Simulation summary

1. Ba₂CuO₃ (Immm), Ce-on-Ba substitution (CeBa), 1 in 10: DFT-r2SCAN cell parameter a 3.686 Å, b lattice parameter 4.089 Å, cell parameter along the c axis 13.43 Å, mean distance between the dopant and its 7 nearest neighbours 2.424 Å, volumetric strain based on volume per atom -0.886 %
2. melilite-type Ge₂OS₆Sr₂Zn, N-on-S substitution (NS) (next to 1 Ge), 1 in 12: DFT-r2SCAN cell parameter a 9.441 Å, cell parameter along the c axis 6.125 Å, avg. dopant–NN distance 1.814 Å, volumetric strain based on volume per atom -1.470 %
3. Ge₃Se₅Sn₃Te (P3m1), Sb-on-Sn substitution (SbSn) (site 2 of 3), 1 in 9: DFT-r2SCAN cell parameter a 4.066 Å, cell parameter along the c axis 22.28 Å, mean distance between the dopant and its 6 nearest neighbours 3.097 Å, volumetric strain based on volume per atom -0.542 %
4. wolframite-type MgO₄W, Bi-on-Mg substitution (BiMg), 1 in 4: DFT-r2SCAN cell parameter a 4.818 Å, b lattice parameter 5.727 Å, cell parameter along the c axis 5.075 Å, mean distance between the dopant and its 6 nearest neighbours 2.297 Å, volumetric strain based on volume per atom 6.694 %
5. Mo3Ni (Pm-3n), Co substituting for Ni, 1 in 8: DFT-r2SCAN cell parameter a 4.856 Å, mean distance between the dopant and its 12 nearest neighbours 2.712 Å, volumetric strain based on volume per atom -0.050 %
6. BaI₂O₆ (C2/c), N-on-O substitution (NO) (site 3 of 3), 1 in 24: DFT-HSE06 cell parameter a 12.52 Å, b lattice parameter 8.256 Å, cell parameter along the c axis 8.405 Å, avg. dopant–NN distance 1.911 Å, volumetric strain based on volume per atom -0.106 %
7. NbO (Pm3̄m), Li-on-Nb substitution (LiNb), 16.7% Li: DFT-r2SCAN cell parameter a 4.174 Å, mean distance between the dopant and its 4 nearest neighbours 2.101 Å, volumetric strain based on volume per atom -3.104 %
8. Ga₂InSe₂Te (P3m1), P-on-Te substitution (PTe) (site 2 of 2), 1 in 8: r2SCAN+D3(BJ) cell parameter a 3.951 Å, cell parameter along the c axis 24.54 Å, mean distance between the dopant and its 3 nearest neighbours 2.324 Å, volumetric strain based on volume per atom -1.669 %
9. Au₂CuPd₂ (C2/m), Cd-on-Pd substitution (CdPd) (next to 7 Au, 3 Cu and 2 Pd), 8.33% Cd: DFT-r2SCAN cell parameter a 8.889 Å, b lattice parameter 3.903 Å, cell parameter along the c axis 8.922 Å, mean distance between the dopant and its 12 nearest neighbours 2.831 Å, volumetric strain based on volume per atom 0.922 %
10. C₂Hf₂Zr (R3̄m), Sc-on-Zr substitution (ScZr), 1 in 7: DFT-r2SCAN cell parameter a 3.307 Å, cell parameter along the c axis 24.08 Å, mean distance between the dopant and its 6 nearest neighbours 2.395 Å, volumetric strain based on volume per atom 0.076 %
11. GaSb₃Se₆ (Cmc2₁), As-on-Se substitution (AsSe) (site 1 of 4), 1 in 24: rVV10 cell parameter a 11.66 Å, b lattice parameter 14.37 Å, cell parameter along the c axis 6.823 Å, avg. dopant–NN distance 2.499 Å, volumetric strain based on volume per atom 1.752 %
12. D019 Fe₃Ga (P6₃/mmc), Si-on-Fe substitution (SiFe), 1 in 18: DFT-r2SCAN cell parameter a 5.185 Å, cell parameter along the c axis 4.227 Å, mean distance between the dopant and its 12 nearest neighbours 2.580 Å, volumetric strain based on volume per atom 0.591 %